First-principles data

ordered MgSn0.5Si0.5N2 in I-4, neutral point defect V_Mg (site 1 of 2), 32-atom supercell | PBEsol | net spin magnetization integrated over the cell: 2 μ_B | largest atomic spin magnetic moment: 0.309 μ_B